Computed values

crystal & space group & functional & result \\
\hline
Cu$_{5}$HfSc$_{4}$ & P4/mmm, no. 123 & r²SCAN & average Bader volume of Sc 11.6 Å³; average Bader volume of Hf 15.3 Å³; average Bader volume of Cu 21.5 Å³ \\
Au$_{3}$Mg & I4/mmm, no. 139 & r²SCAN & per-atom electron population of the occupied Au(5d) states 9.8; centre of gravity of the occupied Au 5d states with respect to the Fermi energy -4.80 eV \\
Cu$_{3}$AsSe$_{2}$S$_{2}$ & Fmm2, no. 42 & r²SCAN & solar absorptance α$_{s}$ (opaque) 66 %; visible light transmittance of a 10 nm film 47 %; width of the energy range where the principal components of Re ε differ in sign 0.00 eV; average interband dielectric loss factor ε″ over the 800–2500 nm band 14 \\
C$_{9}$H$_{12}$N$_{2}$O$_{7}$S & P$\bar{1}$, no. 2 & r²SCAN+rVV10 & hull distance 153 meV per atom; crystal binding energy relative to isolated atoms 4.77 eV atom⁻¹; ρ$_{calc}$ 1.71 g cm⁻³ \\
InFe$_{2}$Y & Pmma, no. 51 & r²SCAN & per-atom electron population of the occupied In(5p) states 2.5; centre of gravity of the occupied In 5p states with respect to the Fermi energy -2.48 eV \\
SrAgZnGe2 & I-4m2 & r²SCAN & stiffness matrix element C$_{11}$ 122 GPa; stiffness matrix element C$_{12}$ 31.8 GPa; stiffness matrix element C$_{13}$ 41.5 GPa; stiffness matrix element C$_{33}$ 122 GPa; stiffness matrix element C$_{44}$ 42.0 GPa; stiffness matrix element C$_{66}$ 28.1 GPa \\
C$_{12}$H$_{11}$ClN$_{4}$O$_{2}$Pd & C2/m, no. 12 & r²SCAN+rVV10 & m$_{e}$* at 7° from c 2.4 m0; electron effective mass along the b axis 4.0 m0; m$_{e}$* (7° from a*) 17 m0 \\
Al$_{3}$Ga$_{2}$Hf & P$\bar{4}$m2, no. 115 & r²SCAN & heat of formation -0.2 eV atom⁻¹ \\
Pd$_{6}$Y$_{2}$As$_{3}$ & P$\bar{6}$2m, no. 189 & r²SCAN & spectral reflectance R(λ) at 450 nm 51 %; spectral reflectance R(λ) at 550 nm 56 %; spectral reflectance R(λ) at 633 nm 54 %; spectral reflectance R(λ) at 650 nm 54 % \\
LaPoCl & P4/nmm, no. 129 & r²SCAN+rVV10 shifted to the HSE06 gap & static refractive index n(0) 2.95; high-frequency dielectric constant 8.69; n(589 nm) 3.44; long-wavelength birefringence 0.233; Δn at 589 nm 0.334; photon energy hν at the 1 per micron onset of direct absorption 1.35 eV \\
D023 ZnCu$_{3}$ & - & r²SCAN & L* 91; CIELAB a* 2; b* 23; metric chroma C*$_{ab}$ 23 \\
Ni$_{3}$LaB & Imma, no. 74 & r²SCAN & volume per atom 14 Å³ per atom \\